{"formula": "ferroelectric LiNbO3", "sg": "R3c", "case": "interstitial Ru, with the pure elements as reservoirs", "xc": "HSE06 hybrid DFT", "remark": "a lower state may be missing; the guest may have taken a host atom's site; a hybrid suits this metal reservoir poorly; not checked against measurements", "defect formation energy at mid-gap [eV]": 0.01}
{"formula": "OH-terminated amorphous SiO₂ (4.1 OH nm⁻²)", "case": "band of the Si-O stretch of OH bonded to Si (2 modes per cell) at the reacting site before the step O-H* + (O)2Hf(NEtMe)2* → (O)3Hf(NEtMe)* + HNEtMe (earlier: Hf(NEtMe)4 binds at O-H and loses NEtMe as HNEtMe, then the grafted group loses NEtMe as HNEtMe to another O-H), 1.5 nm² cell", "xc": "rev-vdW-DF2", "remark": "not checked against measurements; one small patch, and a learned potential made the glass", "IR band intensity per simulation cell (electric field along the surface normal) [km/mol]": 58}
{"formula": "bare Mo(110)", "case": "C atom (bonded to H, 2 C and Ru, and to Mo of the surface) of intact adsorbed RuCp2, coverage 0.89 per nm²", "xc": "RPBE ΔSCF on r2SCAN+rVV10 geometries", "remark": "its lab check passed, but had no case like this; partly dissociated, with a bond stretched by over 18%", "C 1s core-level binding energy (CLBE, Fermi-level reference, aligned to one measured peak) [eV]": 284.41}
{"formula": "ordered Mg₀.₅Zn₀.₅Se", "sg": "P-4m2, tetragonal", "case": "Ag-on-Zn substitution (AgZn), an ordered alloy", "xc": "r2SCAN+rVV10", "number of unpaired electrons in the 0 charge state": 1, "number of unpaired electrons in the -1 charge state": 0.0}
{"formula": "sphalerite-type cadmium(II) telluride", "case": "Nb-on-Cd substitution (NbCd), net spin 1 μB at charge +2 and 2 μB at charge +1", "xc": "HISS", "offset ΔQ of the potential energy curve minima for charge states +2 and +1 [amu^½ Å]": 3.24, "largest shift in atomic position between the relaxed +2 and +1 charge states [Å]": 0.09}
{"formula": "c-elemental silicon", "case": "defect pair of a substitutional B impurity and interstitial Ni (B_Si–Niᵢ), charge 0, spin 1/2, about Cs symmetry, nucleus: Si with 4 Si at 2.36 to 2.40 Å and 1 Ni at 2.77 Å, 2.77 Å from the atom with the most spin", "xc": "DD-PBE0 on HSE06 geometries", "remark": "another electronic state than HSE06's", "spin density integrated over the atom's Voronoi cell [electrons]": 0.009}
{"formula": "NF₃ adsorbed on aminated monoclinic HfO₂ (001) with surface densities of 3.8 bridging NH₂ and 3.8 bridging OH per nm²", "case": "coverage 0.95 per nm², intact", "xc": "r2SCAN+rVV10", "remark": "not checked against measurements; the surface is metastable, as it has a lower form; at best metastable, as a reacted form is lower in r2SCAN+rVV10", "electronic adsorption energy ΔE_ads, exothermic negative [eV]": -0.39}
{"formula": "sp²-bonded a-BN with one extra Mo atom", "case": "charge +1, Fermi level at mid-gap, mean over cells' lowest sites", "xc": "r2SCAN meta-GGA", "remark": "not checked against measurements; the glass is a bond-switching model; the glass settled further in some cells", "solution energy relative to bulk Mo [eV]": 2.63, "solution energy (atomic Mo reference) [eV]": -2.99}
{"formula": "vanadium aluminium carbide (V₂AlC)", "sg": "P6₃/mmc, hexagonal", "case": "N trapped at a vacancy of V, N next to 3 Al and 2 V", "xc": "r2SCAN meta-GGA", "minimum N-Al distance [Å]": 1.88, "minimum N-V distance [Å]": 2.00, "offset of the nitrogen atom from the closest occupied aluminum site (perfect-crystal position) [Å]": 1.62, "off-centre distance of N from the nearest V vacancy site [Å]": 3.5}
{"formula": "CO₂ adsorption complex on clean Al(111)", "case": "coverage 0.91 per nm², intact", "xc": "r2SCAN+rVV10", "remark": "at best metastable, as a reacted form is lower in r2SCAN+rVV10; some Bader basins are ill defined", "total Bader charge summed over the adsorbate atoms, net of nuclear charge [e]": -1.99}
{"formula": "amorphous Ga-Zn oxide (Ga:Zn = 1:1)", "case": "Ga atom (with a share of the trapped electrons; neighbours O at 1.88, 1.90 and 1.99 Å; nearest metal Zn at 2.34 Å; 4.6 Å from the defect) at interstitial H (charge -1; as a hydroxyl; nearest metals Zn at 2.5 Å, Zn at 2.6 Å, Zn at 3.0 Å, Ga at 3.0 Å and Zn at 3.2 Å)", "xc": "LAK on r2SCAN geometries", "remark": "such values missed their lab check; a learned potential made the glass; metals trap two of the electrons", "C_Q(⁷¹Ga) [MHz]": -33.5, "quadrupolar asymmetry": 0.51}
{"formula": "cerium-doped c-SrTiO₃ (Pm-3m) (Ce on 12.5% of Ti sites, 2.1×10²¹ Ce atoms per cm³)", "case": "periodic array of neutral dopants, at the undoped r2SCAN lattice, no spin-orbit coupling", "xc": "HSE06 on r2SCAN geometries", "remark": "not checked against measurements; forms that distort the whole host were lower", "rms electron–defect scattering matrix element of the dopant multiplied by supercell volume Ω, for q = 0.80 Å⁻¹ at 0.09 eV from the conduction band edge [eV Å³]": 140}
{"formula": "regular Si-Si bond with added 2 H near the interface of SiO2 on relaxed Si0.25Ge0.75(001)", "case": "0.7 Å into the Si0.25Ge0.75 from interface 2", "xc": "HSE06 hybrid DFT", "remark": "one site in one model; one charge is only metastable; the passivant doesn't stay bonded at the defect; the defect moves or rebonds away from this site; this method missed its lab check", "(+2/+1) charge transition level above the VBM of Si₀.₂₅Ge₀.₇₅ [eV]": -0.23, "(+1/0) charge transition level above the VBM of Si₀.₂₅Ge₀.₇₅ [eV]": -2.46}
{"formula": "gas-phase silylation W((CH3)3CN)2(N(CH3)2)2 + Si2H6 → W((CH3)3CN)2(N(CH3)2)(SiH3) + SiH3N(CH3)2", "xc": "ωB97M-V//ωB97X-D3(BJ)", "remark": "not checked against measurements", "reaction enthalpy ΔHr (298 K) [kJ mol⁻¹]": -12.5, "molar Gibbs energy change on reaction at 100 °C and a pressure of 1 bar [kJ mol⁻¹]": -19.2, "molar Gibbs energy change on reaction at 200 °C and a pressure of 1 bar [kJ mol⁻¹]": -21.2, "molar Gibbs energy change on reaction at 300 °C and a pressure of 1 bar [kJ mol⁻¹]": -23.2, "molar Gibbs energy change on reaction at 400 °C and a pressure of 1 bar [kJ mol⁻¹]": -25.2}
{"formula": "Si2CN4", "sg": "Aea2", "case": "Ru on Si's site", "xc": "HSE06 hybrid DFT", "remark": "less sure for a partly filled d or f shell; the host's gap may be too narrow", "trap level Et − Ev (+1/0) [eV]": 1.24, "donor ionization energy (+1/0) [eV]": 4.55, "acceptor ionization energy (0/-1) [eV]": 2.70, "trap depth Ec − Et (0/-1) [eV]": 3.08}
{"formula": "vacancy-compensated Sc-doped HfO₂ in the antipolar Pbca structure, 6.25% Sc on cation sites, 1.56% V_O on O sites", "case": "clamped to the polar phase's (001) plane at 0% biaxial strain, in its own lowest orientation, one quasi-random Hf30Sc2O63 cell", "xc": "r2SCAN+rVV10", "cell volume normalized per cation site [Å^3]": 33.09, "half the trace of the in-plane stress tensor (tensile positive) [GPa]": 1.7}
{"formula": "surface-hydroxylated bixbyite-structured In₂O₃(111) bearing 3.4 bridge-bonded OH per nm²", "case": "Cl atom (in Cl5Si2; bonded to Si; accepting an H bond from O) of the adsorbed product of the step O-H* + Si2Cl6 → O-Si(SiCl3)Cl2* + HCl (SiCl3 = trichlorosilyl), coverage 0.56 per nm²", "xc": "r2SCAN ΔSCF on r2SCAN+rVV10 geometries", "remark": "not checked against measurements; the product may have lower forms", "Cl 2p3/2 core-level shift (CLS) from the line of Cl bound to Si in gas-phase Si₂Cl₆ [eV]": -3.83, "Cl 2p3/2 BE shift, initial-state part (reference: Cl bonded to Si in gas-phase Si₂Cl₆) [eV]": -2.53, "core-hole screening part of the Cl 2p3/2 CLS relative to Cl bonded to Si in an isolated Si₂Cl₆ molecule [eV]": -1.30}
{"formula": "the third transition state in the aqueous cleavage of the Si-N bond of Si(NH2)3-NH2 (a cluster model of silicon nitride) by water (helped by H3PO4)", "case": "3 further explicit waters, etchant at 1 mol/L, associative path; at this point: H transfer", "xc": "B3LYP-D4/C-PCM", "distance between the central Si and the leaving N [Å]": 1.801, "imaginary frequency (absolute value) [cm⁻¹]": 943}
{"formula": "bare Pd(111)", "case": "ordered monolayer of the carboxylic acid C7H6O2 (R-COOH → RCOO* + ½ H2, R = phenyl), 4.36 molecules per nm², 2 per cell", "xc": "optB88-vdW on rev-vdW-DF2 geometries", "remark": "not checked against measurements; r2SCAN+rVV10's magnetism here may be an artefact; noisy by about 0.05 eV", "bare-substrate work function [eV]": 5.58}
{"formula": "NbN", "sg": "P-6m2", "case": "interstitial F, under 1 bar each of HF and H2, if no compound forms", "xc": "RPBE on rescaled r2SCAN geometries", "remark": "not checked against measurements", "log10 of the equilibrium concentration of dissolved F in atoms per host atom at 100 °C": -57.1, "log10 of the equilibrium concentration of dissolved F in atoms per host atom at 400 °C": -34.1, "log10 of the equilibrium concentration of dissolved F in atoms per host atom at 800 °C": -23.4}
{"formula": "columbium (Nb)", "sg": "Im-3m, cubic", "case": "vacancy-mediated Os diffusion, on Nb's site, paired with a vacancy of Nb", "xc": "optB86b-vdW on r2SCAN geometries", "remark": "the same calculation in r2SCAN missed its lab check on differences between solutes", "activation energy of diffusion with equilibrium vacancies [eV]": 4.57, "diffusion activation energy at constant vacancy concentration [eV]": 1.77}
{"formula": "amorphous In-Ga-Zn-O (In:Ga:Zn = 1:1:2)", "case": "nearest metal to an H on metal at an O vacancy holding one H (charge -1; with two electrons trapped on metals)", "xc": "r2SCAN ΔSCF", "remark": "not checked against measurements; a learned potential made the glass; without the cell's charged background, about 0.2 eV higher per unit of positive charge; most sites may ionize in a larger cell; some sites include a lasting rearrangement of the glass; most sites are probably less stable than at charge +1", "average Ga 2p binding energy shift for 10 sites occupied by Ga, with respect to the Ga average in the defect-free film [eV]": -0.06, "minimum Ga 2p core-level binding-energy shift over 10 Ga sites (relative to the Ga mean in the defect-free film) [eV]": -0.27, "Ga 2p BE shift vs. the defect-free film's Ga mean (highest of 10 sites occupied by Ga) [eV]": 0.37}
{"formula": "Ti_Si substitutional defect at the (101) twin boundary of MnP-type NiSi", "case": "1.98 solute atoms per nm²", "xc": "r2SCAN + Landauer transport", "remark": "this method missed its lab check on pure metals' clean boundaries; a lower structure may exist; may not be converged", "RA_doped − RA_clean [fΩ m²]": 0.45, "ASR (area-specific resistance) [fΩ m²]": 2.13, "⟨R⟩, average electron reflection probability [%]": 57.1, "Landauer conductance per unit cross-sectional area [×10¹⁵ S/m²]": 0.2684}
{"formula": "columbium carbide (NbC)", "sg": "Fm-3m, cubic", "case": "vacancy-mediated Os diffusion, on C's site, paired with a vacancy of C", "xc": "RPBE on r2SCAN geometries", "remark": "not checked against measurements; the ideal crystal is unstable in this method; activation energies built on it missed their lab check", "migration barrier in all three dimensions [eV]": 2.09, "highest transition-state energy among the impurity hops, referenced to the ground-state impurity–vacancy complex [eV]": 0.88}
{"formula": "AlN in the flat-layer P6_3/mmc-type hexagonal structure (planarity imposed), with Ca on 16.7% and Hf on 16.7% of cation sites", "case": "clamped to the wurtzite phase's (0001) plane at 0% biaxial strain, one quasi-random Al32Ca8Hf8N48 cell", "xc": "DFT-LDA", "remark": "not checked against measurements", "cell parameter a [Å]": 3.277, "lattice parameter c [Å]": 4.555}
{"formula": "ligand-exchange intermediate for Ta(CH₃)₃Cl₂(g) + Zn(C₂H₅)₂(g) → Ta(C₂H₅)(CH₃)₂Cl₂(g) + Zn(C₂H₅)(CH₃)(g)", "case": "singlet, with both the old and the new bonds, off the path", "xc": "ωB97M-V//ωB97X-D3(BJ)", "remark": "not checked against measurements", "enthalpy minus the summed enthalpies of the isolated reactants, all at 298 K [kJ mol⁻¹]": 9.0}
{"formula": "TiB2", "sg": "P6/mmm", "case": "Ge on Ti's site", "xc": "r2SCAN meta-GGA", "Bader charge on Ge [e]": 0.86, "magnetic moment on the Ge atom [μB]": 0, "defect relaxation volume [Å^3]": 2.6, "minimum Ge-B distance [Å]": 2.42, "minimum Ge-Ti distance [Å]": 3.01}
{"formula": "dititanium nitride (Ti₂N)", "sg": "P4₂/mnm, tetragonal", "case": "B trapped at a vacancy of N, B next to 6 Ti, including the vacancy's formation, B taken from B2H6 with release of H2, removed N referred to the pure element", "xc": "r2SCAN meta-GGA", "remark": "not checked against measurements", "energy of solution ΔE_sol (ZPE not included) [eV]": 3.26, "ZPE-corrected solution energy [eV]": 2.93}
{"formula": "wurtzite aluminium nitride", "sg": "P6₃mc, hexagonal", "case": "defect pair of a Zn-on-Al substitution and interstitial H (Zn_Al–Hᵢ), charge -1, spin 1/2, about Cs symmetry, nucleus: Al with 4 N at 1.87 to 1.90 Å, 4.0 Å from the atom with the most spin", "xc": "PBEsol on HSE06 geometries", "remark": "this charge is never the stable one", "aluminum-27 nuclear quadrupole coupling eQV_zz/h [MHz]": 1.89, "spin density integrated over the atom's Voronoi cell [electrons]": 0.012}
{"formula": "CH₃ adsorbed on the mixed aluminum/iridium-terminated (110) face of IrAl already covered with 9.8 fluorine atoms per square nanometer", "case": "1.02 nm² cell", "xc": "optB88-vdW//rev-vdW-DF2", "remark": "the same calculation in rev-vdW-DF2 missed its lab check on clean surfaces; the surface itself rearranges; the layer rearranges into a higher form than its reference, and a lower one may exist; an adsorbed state may be short-lived; the layer has a lower arrangement that the search missed; the search may have missed a lower arrangement of the layer; may include a further rebuilding of the surface", "adsorbate binding energy (negative = attractive) [eV]": -2.08, "change in adsorption energy relative to the clean surface (positive = weaker binding) [eV]": -0.09}
{"formula": "single C adatom on bare CoSi2(111), ending in a Si-Co-Si trilayer", "xc": "RPBE", "remark": "not checked against measurements", "energy of adsorption from the free atom (negative for stable adsorption) [eV]": -5.814}
{"formula": "low-density amorphous InGaZnO₄ (5.53 g/cm³)", "case": "O atom (of those within 4 Å) whose 1s level changes most at an O vacancy (charge 0)", "xc": "LAK with a full core hole on r2SCAN geometries", "remark": "such values missed their lab check; a learned potential made the glass; some sites may ionize in a larger cell; some sites include a lasting rearrangement of the glass", "mean E_onset at the O K edge (4 sites bonded to 1 In + 2 Ga, threshold 0.25 Mb, broadening 1 eV, calibrated to expt. ZnO peak) [eV]": 532.26, "arithmetic mean of the oxygen K-edge onsets of the 7 sites with bonds to 1 indium, 1 gallium and 1 zinc atoms (defined at 0.25 Mb, 1 eV spectral broadening, energy axis calibrated with the measured ZnO peak) [eV]": 531.58, "centroid of the O K-edge X-ray absorption spectrum between 528 and 548 eV, broadened by 1 eV, aligned to the experimental peak of ZnO and averaged over 32 sites [eV]": 538.49, "spectral centre of mass of the O K-edge absorption (528 to 548 eV, 1 eV smearing, calibrated using the measured peak of ZnO, minimum among 32 sites) [eV]": 537.98, "spectral centre of mass of the O K-edge absorption (528 to 548 eV, 1 eV smearing, calibrated using the measured peak of ZnO, maximum among 32 sites) [eV]": 538.98, "O K-edge NEXAFS centroid variability between sites (1 SD, n = 32) [eV]": 0.28}